First-principles data

Experiment gives SrF2 (Fm-3m) a density of 4.24 g/cm³ (fluorite) and a cohesive energy of 5.28 eV per atom (heats of formation). When cubic SrF$_2$ [Fm$\bar{3}$m, no. 225] is calculated with DFT (r2SCAN), the mass density is 4.30 g/cm3 and the cohesive energy is 5.42 eV atom⁻¹. When OsWSi$_3$ [I4mm, no. 107] is calculated with DFT (r2SCAN), the mass density is 11.48 g/cm3, the formation energy ΔE$_{cp}$ relative to the most competing phases is 217 meV/atom, the cohesive energy is 6.17 eV atom⁻¹ and the electronic density of states at the Fermi level N(E$_F$) is 0.25 per eV per atom. We ran DFT (r2SCAN) on LuOCl [P4/nmm] and found that its mass density is 7.23 g/cm3, its formation energy ΔE$_{cp}$ relative to the most competing phases is 69 meV/atom and its cohesive energy is 6.14 eV atom⁻¹. When Sr$_5$Ge$_3$ [I4/mcm, no. 140] is calculated with DFT (PBE), the mass density is 4.10 g/cm3, the formation energy ΔE$_{cp}$ relative to the most competing phases is 3 meV/atom, the cohesive energy is 2.96 eV atom⁻¹ and the electronic density of states at the Fermi level N(E$_F$) is 0.37 per eV per atom. When Al2CdS4 (Fd-3m) is measured, the density is 3.65 g/cm³ (spinel, phase made at high pressure). When spinel Al$_2$CdS$_4$ [Fd$\bar{3}$m, no. 227] is calculated with r2SCAN+rVV10, the mass density is 3.62 g/cm3, the formation energy ΔE$_{cp}$ relative to the most competing phases is -26 meV/atom and the cohesive energy is 4.17 eV atom⁻¹. When LaTeI [Pmmn, no. 59] is calculated with rev-vdW-DF2, the mass density is 5.11 g/cm3 and the formation energy ΔE$_{cp}$ relative to the most competing phases is 88 meV/atom. We ran r2SCAN+rVV10 on CaNaAs [Pnma, no. 62] and found that its mass density is 3.17 g/cm3, its formation energy ΔE$_{cp}$ relative to the most competing phases is -29 meV/atom and its cohesive energy is 3.17 eV atom⁻¹. When V$_6$Rh$_5$AlO$_{24}$ [C2/m, no. 12] is calculated with DFT-LDA, the mass density is 5.00 g/cm3. We ran DFT (r2SCAN) on DyCaSi [Pnma, no. 62] and found that its mass density is 4.76 g/cm3, its formation energy ΔE$_{cp}$ relative to the most competing phases is 108 meV/atom and its electronic density of states at the Fermi level N(E$_F$) is 0.50 per eV per atom. We ran DFT (r2SCAN) on Y$_2$TlF$_7$ [Pmmn, no. 59] and found that its mass density is 5.03 g/cm3, its formation energy ΔE$_{cp}$ relative to the most competing phases is 34 meV/atom and its cohesive energy is 5.59 eV atom⁻¹. We ran DFT (PBE) on Cu$_3$Pd [Fm$\bar{3}$m, no. 225] and found that its mass density is 9.54 g/cm3, its formation energy ΔE$_{cp}$ relative to the most competing phases is 46 meV/atom, its cohesive energy is 3.63 eV atom⁻¹ and its electronic density of states at the Fermi level N(E$_F$) is 0.35 per eV per atom. When NbSBr [I-4m2] is calculated with DFT (r2SCAN), the mass density is 4.93 g/cm3 and the formation energy ΔE$_{cp}$ relative to the most competing phases is 32 meV/atom. When elpasolite GaKCs$_2$F$_6$ is calculated with DFT (r2SCAN), the mass density is 4.48 g/cm3, the formation energy ΔE$_{cp}$ relative to the most competing phases is -38 meV/atom and the cohesive energy is 4.10 eV atom⁻¹. We ran r2SCAN+rVV10 on LaTlTe$_2$ [R$\bar{3}$m, no. 166] and found that its mass density is 6.63 g/cm3, its formation energy ΔE$_{cp}$ relative to the most competing phases is -5 meV/atom and its cohesive energy is 4.20 eV atom⁻¹. As measured, SrPd5 (P6/mmm) has a density of 9.266 g/cm³ (Cu5Ca type). We ran DFT (r2SCAN) on SrPd5 [P6/mmm] and found that its mass density is 9.24 g/cm3, its formation energy ΔE$_{cp}$ relative to the most competing phases is -12 meV/atom, its cohesive energy is 4.10 eV atom⁻¹ and its electronic density of states at the Fermi level N(E$_F$) is 0.87 per eV per atom. When AlBe$_4$LiN$_4$ [P2/m, no. 10] is calculated with DFT (r2SCAN), the mass density is 3.01 g/cm3 and the cohesive energy is 5.16 eV atom⁻¹.